## Cr₃RhB₃ in Cmcm, No. 63
r2SCAN results
V/N: 10 Å³ per atom